{"compound": "tetragonal (P42/nmc) ZrO2 with Gd on 3.12% of the cation sites, Ga on 3.12% of the cation sites and compensating vacancies on 1.56% of the O sites", "system": "stress-free, one quasi-random Zr30GdGaO63 cell", "method": "LDA", "remark": "not checked against measurements", "average ion-clamped dielectric constant ε∞": 5.51}
{"compound": "orthorhombic HfO2 (Pca21, No. 29) with 12.5% of its cations replaced by Al, one (001) cation plane being filled before the adjacent one is started, and 3.12% of its O sites left vacant to balance the charge", "system": "Hf28Al4O62 supercell, cell shape and volume relaxed to zero stress", "method": "r²SCAN+rVV10", "remark": "not checked against measurements", "average ion-clamped dielectric constant ε∞": 4.50}
{"compound": "tin-doped tetragonal-phase HfO2 (P42/nmc), doping level 12.5% of cation sites", "system": "zero stress, one Hf28Sn4O64 special quasirandom structure (SQS)", "method": "r²SCAN+rVV10", "remark": "not checked against measurements; the tetragonal cell is distorted, and is tetragonal only on average", "average ion-clamped dielectric constant ε∞": 4.68}
{"compound": "polar o-phase of Hf0.5Zr0.5O2 (space group Pca2_1) doped with V at 12.5% of cation sites and charge-balanced by vacancies on 3.12% of cation sites", "system": "zero stress, one Zr14Hf13V4O64 special quasirandom structure (SQS)", "method": "HSE06", "remark": "not checked against measurements; the polar phase is strongly distorted", "average ion-clamped dielectric constant ε∞": 4.63}
{"compound": "tetragonal (P42/nmc) Hf0.5Zr0.5O2 with Ga on 6.25% of the cation sites and compensating vacancies on 1.56% of the O sites", "system": "clamped to the polar phase's (001) plane at -2% biaxial strain, in its own lowest orientation, one quasi-random Hf15Zr15Ga2O63 cell", "method": "r2SCAN", "remark": "not checked against measurements; the tetragonal cell is distorted, and is tetragonal only on average", "average ion-clamped dielectric constant ε∞": 4.80}
{"compound": "aluminum-substituted tetragonal HfO2 (P42/nmc) with a cation doping level of 6.25%, a compensating vacancy concentration of 1.56% of O sites and sequential dopant filling of adjacent cation layers parallel to (010) of the ferroelectric phase", "system": "Hf30Al2O63 supercell, cell shape and volume relaxed to zero stress", "method": "r²SCAN+rVV10", "remark": "not checked against measurements; the cell is held, and may deform if free", "average ion-clamped dielectric constant ε∞": 4.64}
{"compound": "tetragonal (P42/nmc) HfO2 with Be on 3.12% of the cation sites and compensating vacancies on 1.56% of the O sites", "system": "stress-free, one quasi-random Hf31BeO63 cell", "method": "LDA", "remark": "not checked against measurements; the tetragonal cell is distorted, and is tetragonal only on average; the cell is held, and may deform if free", "average ion-clamped dielectric constant ε∞": 5.09}
{"compound": "tetragonal (P42/nmc) Hf0.5Zr0.5O2 with Si on 3.12% of the cation sites and uncompensated vacancies on 3.12% of the O sites", "system": "stress-free, one quasi-random Zr16Hf15SiO62 cell", "method": "PBEsol", "remark": "not checked against measurements", "average ion-clamped dielectric constant ε∞": 5.89}